| Crystal | Symmetry | System | Theory | Remark | Result |
|---|---|---|---|---|---|
| gas-phase ligand exchange CuI + SiH3N(CH3)2 → Cu(N(CH3)2) + SiH3I | - | - | collision-limit rate theory on ωB97M-V//ωB97X-D3(BJ) | not checked against measurements; no saddle was found, and the real rate may be far lower; the pair may be trapped as a complex | decadic logarithm of an upper limit on the probability that a collision results in reaction at 100 °C in the high-pressure limit -23.2; decadic logarithm of an upper limit on the probability that a collision results in reaction at 200 °C in the high-pressure limit -18.2; decadic logarithm of an upper limit on the probability that a collision results in reaction at 300 °C in the high-pressure limit -15.0; decadic logarithm of an upper limit on the probability that a collision results in reaction at 400 °C in the high-pressure limit -12.7 |
| zinc-blende GaAs | F-43m | S on As's site, charge +1, no free-carrier scattering, 1e20 defects/cm³ | HSE06 (partly with r2SCAN force constants) + T-matrix and Boltzmann transport | the same calculation in r2SCAN missed its lab check on dopants that give free carriers; the defect's scattering is probably a little low | κ_ph at T = 200 K 59.2 W/mK; κ_ph at T = 400 K 29.1 W/mK; κ_ph at T = 600 K 18.9 W/mK |
| Pt (platinum) | Fm-3m, No. 225 | free-standing (111) nanofilm (thickness 1.36 nm), 6 monolayers, 300 K, transport along [10-1], projected onto atomic spheres | DFT (PBEsol) | - | fraction of the ballistic conductance carried by layer 1 from the top 15.1 %; fraction of the ballistic conductance carried by layer 2 from the top 17.8 %; fraction of the ballistic conductance carried by layer 3 from the top 17.1 %; fraction of the ballistic conductance carried by layer 4 from the top 17.1 %; fraction of the ballistic conductance carried by layer 5 from the top 17.9 %; fraction of the ballistic conductance carried by layer 6 from the top 15.1 % |
| W(110) with 8.0 F per nm² on its terrace | - | etch step *WOF2 + *F → WOF3(g) (the W is an adatom, and takes F from the terrace), 1.13 nm² cell | transition-state theory on RPBE//r2SCAN+rVV10 | not checked against measurements; a higher saddle may lie on the way; the products lie above the transition state; the saddle may be that of another motion | log10 k for crossing the barrier at 25 °C (k in s⁻¹) 7.7; log10 k for crossing the barrier at 250 °C (k in s⁻¹) 10.2; log10 k for crossing the barrier at 600 °C (k in s⁻¹) 11.6 |
| amorphous In-Zn mixed oxide with a molar In-to-Zn ratio of 5:1 | - | O atom (bonded to 3 In and 1 Zn; 3.14 Å from the defect) at an O vacancy holding one H (charge +1; as H on metal; the missing O was bonded to 4 In; nearest metals In at 2.2 Å, In at 2.3 Å, In at 2.5 Å, In at 2.7 Å and Zn at 2.9 Å) | HSE06 on r2SCAN geometries | such values missed their lab check; a learned potential made the glass | C_Q(¹⁷O) 2.58 MHz |
| H2S adsorbed on OH-terminated amorphous SiO2 (4.1 OH nm⁻²) | - | coverage 0.69 × 10¹⁴ cm⁻², molecular state | RPA+rSE@PBEsol//r2SCAN+rVV10 | the same calculation in CCSD(T)-corrected RPA+rSE missed its lab check; one small patch, and a learned potential made the glass; the surface is metastable, as it has a lower form | binding energy to the surface (negative if bound) -0.47 eV |
| gaseous Si(NMe2)3(OiPr) | - | name: tris(dimethylamino)(isopropoxy)silane | r2SCAN-D4//ωB97X-D3(BJ) | not checked against measurements | vertical IE 7.04 eV; adiabatic ionisation potential (AIP) 6.70 eV |
| InP (F-43m) with Ge on 3.12% of the P sites (6.1×10²⁰ cm⁻³) | - | periodic array of neutral dopants, at the undoped r2SCAN+rVV10 lattice, no spin-orbit coupling | TASK on r2SCAN geometries | the same calculation in HSE06 missed its lab check | theoretical bandgap shift of the undoped host with the same number of holes and a uniform compensating background 0.015 eV; absorption-edge upshift ΔE (undoped host + jellium, same hole concentration p) 0.343 eV; optical effective mass of the undoped host with the same number of holes in a jellium background 0.500 m0; unscreened Drude plasma frequency of the pure host with equivalent jellium-compensated hole doping 1.30 eV |
| ordered Sc0.125Al0.875N | Cm, No. 8 | Fe-on-Al substitution (FeAl), chemically ordered alloy, 2a site, 4 N neighbors, mean bond length 1.91 Å | HSE06 hybrid DFT | less sure for a partly filled d or f shell; a charge may not be stable; the host's gap may be too narrow; this method missed its lab check | trap level E_t − E_v (2+/+) 0.03 eV; trap depth E_c − E_t (2+/+) 5.35 eV; trap level E_t − E_v (−/2−) 5.30 eV; trap depth E_c − E_t (−/2−) 0.08 eV |
| Al(CH3O)I_ads → Al(CH3O)_ads + I_ads on aluminum-terminated Al3Ta(110) | - | - | harmonic transition-state theory on optB88-vdW//rev-vdW-DF2 | the same calculation in rev-vdW-DF2 missed its lab check on barriers; the surface itself rearranges; a lower minimum than the products' lies just after the saddle | log10 k_b (s⁻¹ per site, unit coverages) at 300 °C 11.1 |
| H-terminated Si(001)-(2×1) | - | reaction H* + H* → H2(g) (recombinative desorption; both atoms leave one Ge atom) with both atoms from the first of two neighbouring top atoms that aren't dimerised (GeH-H and GeH-H), 2.36 nm² simulation cell | transition-state theory on ωB97M-V//r2SCAN+rVV10 | r2SCAN+rVV10 missed its lab check on barriers | log10 k (k in s⁻¹) at 400 °C 0.7; log10 k (k in s⁻¹) at 600 °C 3.7; log10 k (k in s⁻¹) at 800 °C 5.6; log10 k (k in s⁻¹) at 1000 °C 6.9 |
| bare (10-10) face of AlN | - | Al atom (bonded to 3 C, and to N of the surface) of intact adsorbed AlMe3, areal coverage of 1.08 per square nanometer | HSE06 ΔSCF on r2SCAN+rVV10 geometries | not checked against measurements; at best metastable, as a reacted form is lower | E_B(Al 2p3/2) − E_B(Al 2p3/2, Al bonded to 3 C in gaseous AlMe3) -1.57 eV |
| 3C-silicon carbide | F-43m, No. 216 | La-on-Si substitution (LaSi), q = -1, without phonon-carrier scattering | PBEsol (partly with r2SCAN force constants) + T-matrix and Boltzmann transport | the same calculation in r2SCAN missed its lab check on dopants that give free carriers; the defect's scattering is probably a little low; may not be converged in the phonon mesh; rough, as it's largely extrapolated to long waves; from a small supercell, whose images affect the defect strongly | lattice thermal conductivity κ_L (300 K, 1e21 defects/cm³) 43.4 W/mK |
| Si2N2O with an amorphous structure | - | reaction Si-O + HF → Si-F + H-O of one molecule with one Si-O bond, one typical bond, r = 1.64 Å, θ(Si–O–Si) = 114°, attacked Si with CN_O = 1 and CN_N = 3, leaving O with CN_Si = 2, result for the product | r2SCAN+rVV10 | a learned potential made the glass; the attacked bond doesn't fully break | leaving-group distance d(Si–O_lg) at the attacked Si 1.84 Å; distance between the attacked Si and the F of the molecule 1.73 Å; d(F_molecule–H_transferred) 3.22 Å; r(leaving O···transferred H) 1.07 Å |
| ZnInGaO4 | R3m | Co on Ga's site | r2SCAN with HSE06 band edges | not converged with the cell's size; less sure for a partly filled d or f shell; the host's gap may be too narrow; this method missed its lab check | trap level E_t − E_v (2+/+) 0.45 eV; trap depth E_c − E_t (2+/+) 2.58 eV |
| gas-phase reaction Hf(CH3)2Cp2 + SiH(OSiH3)3 → Hf(Si(OSiH3)3)(CH3)2Cp + CpH | - | second reactant: a molecular model of a hydride; surface modeled: silica | ωB97X-D3(BJ) | - | length of the new hafnium–silicon bond in the first reaction product 2.72 Å; first-product Mayer bond order for the newly created Hf–Si bond 0.84; q_Hirshfeld(Hf) in product 1 0.60 e; distance between the newly bonded H and C atoms in the second product 1.11 Å; H-C Mayer BO (bond formed, product 2) 0.92 |
| gas-phase dissociation SiPhF3 → SiPhF2 + F | - | - | PBE0-D3(BJ)//ωB97X-D3(BJ) | not checked against measurements | BDE at 0 K 6.72 eV |
| ZrBe2 | P6/mmm, No. 191 | - | r2SCAN + spin-orbit coupling | not checked against measurements; the lattice has imaginary phonons at 295 K in one or more functionals | ballistic conductance per unit area across the (0001) plane 0.938 ×10¹⁵ S/m²; ballistic conductance per unit area across the (10-10) plane 0.639 ×10¹⁵ S/m²; ballistic conductance per unit area across the (11-20) plane 0.657 ×10¹⁵ S/m²; ballistic conductance per unit area across the (10-11) plane 0.833 ×10¹⁵ S/m²; orientation-averaged ballistic conductance per unit area 0.768 ×10¹⁵ S/m² |
| gas-phase reaction SbH2(NMe2) → SbH + HNMe2 | - | - | transition-state theory on CCSD(T)//PBE0-D3(BJ) | not checked against measurements; the products need a change of spin | log10 of the HPL rate constant k∞ in s⁻¹ at 200 °C -4.9; log10 of the HPL rate constant k∞ in s⁻¹ at 300 °C -1.7; log10 of the HPL rate constant k∞ in s⁻¹ at 400 °C 0.5 |
| Zn_Mo defect 2.5 Å below the Mo(111) surface | - | - | rev-vdW-DF2 | - | Δz of Zn from the topmost clean-surface atoms (positive outward) -2.52 Å; off-site relaxation distance of zinc 0.07 Å; nearest-neighbor Zn–Mo distance 2.62 Å; Bader charge of the zinc atom -0.10 e; maximum displacement of the host atoms 0.10 Å |
| wurtzite AlN carrying Ti on the cation sublattice at 2.08% site occupancy and C on the anion sublattice at 2.08% site occupancy | - | fully relaxed Al47TiCN47 supercell, one special quasi-random structure | DFT-LDA | the same calculation in r2SCAN+rVV10 missed its lab check | high-frequency dielectric constant perpendicular to the c axis 4.56; ε_∞,∥ 4.87 |
| bond scission in a free Mo(OH)2 molecule to form Mo(OH) and OH | - | - | ωB97M-V//ωB97X-D3(BJ) | not checked against measurements | BDE at 0 K 4.27 eV |
| HBr bound to hydroxylated bixbyite-phase Y2O3(111), areal density of bridging OH 3.1/nm² | - | coverage 0.52 × 10¹⁴ cm⁻², molecular state | r2SCAN+rVV10 | at best metastable, as a reacted form is lower in r2SCAN+rVV10 | total Bader charge summed over the adsorbate atoms, net of nuclear charge -0.01 e; vacuum energy level shift on adsorption -0.12 eV |
| Al(CH3)3 adsorbed on Al-terminated θ-CuAl2(001) precovered with 1.6 dmap per nm² | - | 1.83 nm² cell, dmap: 1-dimethylamino-2-propoxide | rev-vdW-DF2 | this method missed its lab check on clean surfaces | ΔE_ads (negative for stable adsorption) -0.90 eV |